Computed values

crystal, space group, functional, compression modulus [GPa], observed
Al5CuTi2IrCo, Pm, SevenNet-0 (machine-learned potential), 144, -
W2LaNaSe8, I-4, PET-OMat-S (machine-learned potential), 30, -
dhcp Al, -, revPBE+D3(BJ), 92, Al (Fm-3m): bulk modulus = 72.2 GPa (300 K)
AlCo2, P-3m1, EAM (force field), 163, -
cubic TiSrO3, -, MACE-MPA-0 (machine-learned potential), 174, bulk modulus = 174.1 GPa (adiabatic)
cubic PbCsBr3, Pm-3m, PBE+D3(BJ), 21, PbCsBr3 (Pnma): bulk modulus = 15.5 GPa
CdSnCs2Cl6, P4/mmm, MACE-MPA-0 (machine-learned potential), 24, -
BiK2SbTe4, C2/m, PET-OMat-S (machine-learned potential), 25, -